Calculated properties

r²SCAN gives MoCoNi (P3m1) a calculated electronic band gap of 0.00 eV.

HSE06 predicts that SrFI (#129) has a calculated electronic band gap of 5.38 eV.

Experiment gives WS2 (P63/mmc) a band gap of 1.4 eV (indirect, bulk). LDA (VWN) predicts that tungstenite (WS2) (#194) has a calculated electronic band gap of 0.93 eV.

rev-vdW-DF2 gives ZnCdPbO3 (#99) (at 3 GPa) a calculated electronic band gap of 0.00 eV.

PBE gives MnAl2Te4 (#42) (-2.4% biaxial strain in the (001) plane) a calculated electronic band gap of 0.34 eV.

As measured, AsI3 (R-3) has a band gap of 2.31 eV (90 K, indirect, optical absorption). LDA predicts that AsI3 (#148) has a calculated electronic band gap of 2.04 eV.

GW (G0W0@PBE) gives ScGaO3 (#155) a calculated electronic band gap of 5.72 eV.

HSEsol gives InGaAlAs3 (#44) a calculated electronic band gap of 1.01 eV.

RPBE gives SnSiC2 (P3m1) (+1.2% biaxial strain in the (0001) plane) a calculated electronic band gap of 1.19 eV.

r²SCAN predicts that Nb3WO8 (#65) (-1% biaxial strain in the (010) plane) has a calculated electronic band gap of 0.00 eV.

HSE06 predicts that Ca2NCl (#164) has a calculated electronic band gap of 3.31 eV.

PBEsol predicts that Ru4SiGe3 (#146) (on the lattice of Co4SiGe3) has a calculated electronic band gap of 0.16 eV.